Formula, Space group, System, Method, Remark, Result
exchange reaction SiHCl₃(g) + SiH₃N(CH₃)₂(g) → SiCl₃N(CH₃)₂(g) + SiH₄(g), -, -, r2SCAN-D4//ωB97X-D3(BJ), not checked against measurements, reaction enthalpy at 298 K -32.3 kJ/mol
surface decomposition of Al(CH₃)₂ClI* to Al(CH₃)₂I* + Cl* on the Al termination of θ-CuAl₂(001), -, -, rev-vdW-DF2, "this method missed its lab check; a lower path, on which other bonds change too, may exist", activation barrier from the adsorbed reactant 0.61 eV
4H-SiC, P63mc, "Au on Si's site, 4H polytype, hexagonal (h) Si site, neutral, 3 unpaired electrons", PBEsol (partly with r2SCAN force constants) + T-matrix, "not checked against measurements; leaves out scattering by the defect's spin or reorientation; from a small supercell, whose images affect the defect strongly", resonant phonon-scattering frequency 2.8 THz
rutile TiO2 with 2 Dy for Ti and 1 O vacancy in 12 formula units, -, "lowest arrangement found, stress-free, space group P1, the ideal rutile cell's axes a ≤ b", PBEsol, the same calculation in PBEsol on the r2SCAN+rVV10 structure missed its lab check; the rutile cell is partly reconstructed; the rutile cell can't hold a distortion that may lower it, optical permittivity along a 5.77; optical permittivity along b 5.82; optical permittivity along c 6.46
adsorbate-free Pt(111), -, "one impact of a neutral 6.8 eV Xe atom, 30° off normal, 0 K slab, initial line of flight 1.38 and 1.86 Å from two Pt atoms of the top layer, depth z positive into the slab from the outermost host atom", r2SCAN molecular dynamics, "one trajectory, not a mean", depth of the projectile (at 1.3 fs) -4.28 Å; depth of the projectile (at 24 fs) -3.65 Å; depth of the projectile (at 44.4 fs) -3.08 Å; depth of the projectile (at 65 fs) -2.52 Å; depth of the projectile (at 87.6 fs) -2.00 Å; depth of the projectile (at 93.2 fs) -1.92 Å
zinc-blende indium(III) arsenide, F4̄3m, "point defect F_As, defect charge +2, F in a relaxed off-site position, scattering by free carriers excluded, 1e20 defects per cm³", r2SCAN + T-matrix and Boltzmann transport, "this method missed its lab check on dopants that give free carriers; the defect's scattering is probably a little low; the host's gap nearly or wholly closes in this functional; rough, as a distortion around the defect is nearly unstable", reduction of the lattice thermal conductivity at 300 K 68 %; added thermal resistivity at 300 K 86 m K/kW
single gas-phase pair of neutral S and Zn atoms, -, "lowest-energy state found, classical scattering from the repulsive branch, as a function of c.m. collision energy", scalar-relativistic CCSD(T), not checked against measurements, momentum-transfer cross section (at 100 eV) 3.05 Å²; momentum-transfer cross section (at 300 eV) 1.81 Å²; momentum-transfer cross section (at 1000 eV) 0.959 Å²; momentum-transfer cross section (at 3000 eV) 0.453 Å²
HCO(ads) on Cu(111), -, -, optB88-vdW//rev-vdW-DF2, the same calculation in rev-vdW-DF2 missed its lab check, "formation energy (against CH4(g), H2O(g) and H2(g)) 2.42 eV"
the reaction Rh(C2H4)2(acac)* → Rh(CH3C(O)CHC(CH2)O)(C2H4)2* + H* on Rh(211), -, acac: acetylacetonate, optB88-vdW//rev-vdW-DF2, the same calculation in rev-vdW-DF2 missed its lab check, activation barrier from the adsorbed reactant 0.42 eV; energy of the transition state relative to the gas-phase reactant -2.34 eV
amorphous In-Ga-Zn oxide (In:Ga:Zn = 2:2:1), -, "Ga atom (bonded to 4 O; 3.18 Å from the defect) at interstitial H (charge -1; as a hydroxyl; nearest metals Ga at 2.7 Å, Zn at 2.7 Å, In at 2.9 Å, In at 2.9 Å and In at 3.1 Å)", HSE06 on r2SCAN geometries, "such values missed their lab check; a learned potential made the glass; metals trap two of the electrons, and in HSE06 such forms are almost never as stable as charge +1", quadrupole coupling C_Q of ⁷¹Ga -12.7 MHz
alpha-quartz silicon dioxide, P3₂21, "point defect Ir_Si, charge +2, spin 1/2, about C2 symmetry, nucleus: O with 2 Si at 1.58 to 1.63 Å, 3.89 Å from the atom with the most spin, mean of 2 alike", DD-PBE0 on HSE06 geometries, -, isotropic ¹⁷O hyperfine coupling a -0.23 MHz; axial ¹⁷O hyperfine coupling b (A∥ = a + 2b) -0.78 MHz; quadrupole coupling eQVzz/h of ¹⁷O -5.65 MHz; net spin on the atom (in its Voronoi cell) 0.003 electrons
amorphous InGaZnO4, -, "H atom (neighbours Zn at 1.82 Å (which has 4 O), In at 1.84 Å (4 O); nearest O at 2.50 and 2.54 Å) at an O vacancy holding two H (charge 0; as two H on metals; the missing O was bonded to 2 In, 1 Ga and 1 Zn; nearest metals In at 2.1 Å, Zn at 2.2 Å, Ga at 2.3 Å, In at 2.6 Å and Zn at 3.0 Å)", HSE06 on r2SCAN geometries, "such values missed their lab check, which had only other elements; a learned potential made the glass; the sign means little, as η is near 1", quadrupole coupling C_Q of ²H 0.037 MHz; field-gradient asymmetry η 0.92
H-capped (2×2) GaP(001), -, "reaction GaCH3(g) → GaCH3* (adsorption of a growth species), one H on each dimer, 1.18 nm² cell", RPBE//r2SCAN+rVV10, not checked against measurements, adsorption energy (negative if bound) -0.19 eV
gaseous Si(NH2)(NMe2), -, name: amido(dimethylamido)silicon, ωB97M-V without VV10//ωB97X-D3(BJ), -, dipole moment 1.95 D
gas-phase reaction InCl2(NHEt) → InHCl2 + HN=CHMe, -, -, PBE0-D3(BJ), -, magnitude of the transition state's imaginary frequency 883 cm-1; C-H distance in the transition state (breaking bond) 1.618 Å; In-N distance in the transition state (breaking bond) 2.171 Å; In-H distance in the transition state (forming bond) 1.901 Å
"B2H6 adsorbed on bare TiN(111), ending in Ti", -, "coverage 1.08 per nm², reacted: split into 2 × BH2 (on Ti) and 2 × H (on Ti), 4 B-H bonds opened", vdW-DF2, the same calculation in r2SCAN+rVV10 missed its lab check; may include a change of the slab's magnetic state, reactive adsorption energy from the gas (negative if exothermic) -4.66 eV
the Σ3 (11 11 -4)/(1 1 16)[1-10] asymmetric tilt grain boundary in bcc Mo, -, -, r2SCAN, not checked against measurements, "work of separation to the crystal's plain, relaxed faces 5.21 J/m²; work of cleaving the perfect crystal on the boundary's planes 6.72 J/m²"
bare Au(111), -, "ordered monolayer of the thiol C6HF5S (R-SH → RS* + ½ H2, R = pentafluorophenyl), 2.75 molecules per nm², 1 per cell", BEEF-vdW on rev-vdW-DF2 geometries, not checked against measurements; without the herringbone reconstruction, work function of the uncoated surface 5.37 eV
ruthenium metal, P6₃/mmc, "under uniaxial tension along [0001], all other stress components relaxed", r2SCAN, past the first instability in r2SCAN, "transverse strain (perpendicular to the load and to [2-1-10], at 7.5% tensile strain) -1.4 %; transverse strain (perpendicular to the load and to [2-1-10], at 10% tensile strain) -1.7 %; transverse strain (perpendicular to the load and to [2-1-10], at 12.5% tensile strain) -2.0 %; transverse strain (perpendicular to the load and to [2-1-10], at 15% tensile strain) -2.4 %; transverse strain (perpendicular to the load and to [2-1-10], at 17.5% tensile strain) -2.8 %; transverse strain (perpendicular to the load and to [2-1-10], at 20% tensile strain) -3.2 %"
diamond cubic silicon, Fd3̄m, "point defect Crᵢ, charge +1, spin 5/2, about Td symmetry, nucleus: Si with 4 Si at 2.36 Å, 6.09 Å from the atom with the most spin, mean of 24 alike", PBEsol on HSE06 geometries, -, net spin on the atom (in its Voronoi cell) 0.007 electrons
(110) slab in vacuum with 16 cation layers cleaved from bulk rock-salt ZnO (space group Fm-3m), -, pristine surface, r2SCAN+rVV10, not checked against measurements, surface stress along the cell's 3.01 Å edge (positive if tensile) -2.56 N/m; surface stress perpendicular to the cell's 3.01 Å edge (positive if tensile) 6.72 N/m; magnitude of the shear surface stress along the cell's 3.01 Å edge 0.01 N/m
an isolated pair of neutral B and Cd atoms, -, "lowest electronic state found, positive if the Cd end is positive", scalar-relativistic r2SCAN, -, dipole moment (0.125 Å apart) -0.34 D; dipole moment (0.15 Å apart) -0.37 D; dipole moment (0.2 Å apart) -0.42 D; dipole moment (0.25 Å apart) -0.09 D; dipole moment (0.3 Å apart) -0.20 D; dipole moment (0.35 Å apart) -0.46 D
gas-phase dissociative electron attachment e⁻ + WOCl4(PMe3) → WCl4(PMe3)⁻ + O, -, -, PBE0-D3(BJ)//ωB97X-D3(BJ), not checked against measurements, thermochemical threshold energy at 0 K 3.36 eV
V_Si on the Si–Ta-terminated C40 TaSi₂(112̄0) surface, -, "bulk-truncated surface, most stable termination", PBEsol, not checked against measurements; its lowest form is Si vacancy plus Si on Ta's site plus Ta on Si's site; this ideal face wouldn't be stable in equilibrium, "effective formation energy (against the bulk, stoichiometric crystal at 300 °C) 1.40 eV"
titanium palladium germanide TiPdGe, Pnma, "relaxed using the r2SCAN functional, b the shortest axis and c the longest", PBEsol + Boltzmann transport with a constant mean free path, not checked against measurements, "transverse orbital magnetoresistance Δρ/ρ (averaged over three axes, with field times mean free path at 100 T nm) 4.8 %; transverse orbital magnetoresistance Δρ/ρ (averaged over three axes, with field times mean free path at 1000 T nm) 160 %; longitudinal orbital magnetoresistance Δρ/ρ (averaged over three axes, with field times mean free path at 100 T nm) 0.91 %; longitudinal orbital magnetoresistance Δρ/ρ (averaged over three axes, with field times mean free path at 1000 T nm) 17 %"
the 180° domain wall on (10-10) in wurtzite Al0.833Y0.167N, -, "the zigzag inversion boundary IDB*, one random arrangement of 216 sites", HSE06 on r2SCAN+rVV10 geometries, not checked against measurements, "wall energy 174 mJ/m²; mean barrier for the wall to move one step, held flat 486 mJ/m²"
O dopant on the N sublattice at the (213̄0)-plane 180° domain wall in wurtzite AlN, -, "IDB* with kinks 2.5 u.c. apart, migration step = shift of the existing kinks, q = +1, A_wall = 82 Å² per defect", LDA on r2SCAN+rVV10 geometries, not checked against measurements, barrier for the same area of wall without the defect 0.976 eV
"shorted FeCAP made of (001)-oriented Pca21 Hf₀.₅Zr₀.₅O₂ and (111)-oriented, nitrogen-terminated TaN electrodes", -, "8 cation planes thick, ordered alloy, rock-salt TaN strained to fit the film, abrupt single-domain model, polarization counted from cubic fluorite, polarity named as it started, planes counted from the interface that the polarization points away from", r2SCAN+rVV10, "not checked against measurements; the film didn't stay uniform, so its phase and any polarization are only the starting ones; an electrode reconstructed", density of states at the Fermi level in cation plane 7 0.00052 per eV per cation; density of states at the Fermi level in cation plane 8 0.014 per eV per cation
β-Si3N4, P63/m, "Si on N's site next to a vacancy of N, on the N site with 3 Si neighbours at a mean 1.73 Å and the N site with 3 Si neighbours at a mean 1.74 Å, net spin 1 μB at charge +1 and 0 μB at charge 0, in a metastable form at charge 0", HSE06 + one-dimensional multiphonon theory, "from an extrapolated curve; such values missed their lab check badly, and real capture can be far faster", direct multiphonon capture cross-section at 300 K (hole capture at charge 0) 1.2e-17 cm²; direct multiphonon capture cross-section at 150 K (hole capture at charge 0) 1.1e-17 cm²; direct multiphonon capture cross-section at 450 K (hole capture at charge 0) 1.9e-17 cm²; direct multiphonon capture coefficient at 300 K (hole capture at charge 0) 1.4e-10 cm³/s; activation energy of the capture cross-section near 300 K (hole capture at charge 0) 0.02 eV
atomic I adsorbed on Si-terminated ZrSi2(021) (axes c < a < b), -, -, rev-vdW-DF2, this method missed its lab check, adsorption energy (negative if bound) -3.02 eV; formation energy (against HI(g) and H2(g)) -1.89 eV
gas-phase electron-impact dissociative ionization e + C₂H₃Cl → CH₂CCl⁺ + H + 2e, -, parent molecule: chloroethylene, B2GP-PLYP-D3(BJ)//ωB97X-D3(BJ), this method's mean absolute error is over its lab check's limit, thermochemical threshold energy at 0 K 12.66 eV
amorphous oxide with a metal composition of In:Ga:Zn = 1:1:2, -, "Zn atom (bonded to 4 O; 3.41 Å from the defect) at interstitial H (charge -1; as H on metal; nearest metals Zn at 1.7 Å, Zn at 1.7 Å, Zn at 2.7 Å, In at 2.9 Å and Zn at 3.0 Å)", r2SCAN, "not checked against measurements; a learned potential made the glass; usually not the lowest form at this charge; without the cell's charged background, about 0.2 eV higher per unit of positive charge; with the core hole its sign may differ", initial-state Zn 1s binding-energy shift (relative to its element's mean in the defect-free film) -0.53 eV; initial-state Zn 1s binding-energy shift (relative to the same atom without the defect) 0.17 eV